{"compound": "Sc₃SbSe₂Te₄", "space_group": "Pm", "method": "rSCAN", "remark": "doubtful: it includes the strain energy of another functional's geometry", "formation energy [eV/atom]": -1.23}
{"compound": "Mg₂Zn₂S₃Te", "space_group": "R3m", "method": "DFT (r2SCAN)", "formation energy [eV/atom]": -1.08}
{"compound": "C₂₀H₂₈F₂O₄", "space_group": "P2₁/c", "method": "rVV10", "formation energy [eV/atom]": -0.35}
{"compound": "BeHgSiSe₄", "space_group": "I4̄", "method": "PET-OMAD-S (machine-learned potential)", "formation energy [eV/atom]": -0.45}
{"compound": "TiNbBi", "space_group": "P4/nmm", "method": "AM05", "remark": "doubtful: it includes the strain energy of another functional's geometry", "formation energy [eV/atom]": -0.06}
{"compound": "Ga₃Al₄P₆As", "space_group": "R3m", "method": "MACE-MPA-0 (machine-learned potential)", "formation energy [eV/atom]": -0.53}
{"compound": "MoCr₄Mg", "space_group": "F4̄3m", "method": "DFT (r2SCAN)", "formation energy [eV/atom]": 0.37}
{"compound": "Mg2Zn3Te2O3", "space_group": "P1", "method": "DFT (r2SCAN)", "formation energy [eV/atom]": -1.36}
{"compound": "Cr₃Pt₄Cu", "space_group": "P4/mmm", "method": "SevenNet-l3i5 (machine-learned potential)", "remark": "not the ground state", "formation energy [eV/atom]": -0.23}
{"compound": "Ni2Pd4Cu3Al3", "space_group": "P3m1", "method": "DFT (PBEsol)", "formation energy [eV/atom]": -0.44}
{"compound": "ScAg₂SbS₄", "space_group": "P2/m", "method": "DFT (LDA)", "remark": "doubtful: it includes the strain energy of another functional's geometry", "formation energy [eV/atom]": -0.74}
{"compound": "MgCdBe₂Te₄", "space_group": "P3m1", "method": "hybrid DFT (HSE06)", "formation energy [eV/atom]": -0.55}
{"compound": "Ba2IrO4", "space_group": "P4/mmm", "method": "DFT (PBEsol)", "formation energy [eV/atom]": -1.97}
{"compound": "CaSnBi2O8", "space_group": "Cmmm", "method": "vdW-DF-cx", "formation energy [eV/atom]": -1.43}
{"compound": "MgAl2B6", "space_group": "P6/mmm", "method": "AM05", "formation energy [eV/atom]": -0.11}
{"compound": "Ta₂MoS₅Se", "space_group": "Cm", "method": "rVV10", "formation energy [eV/atom]": -1.02}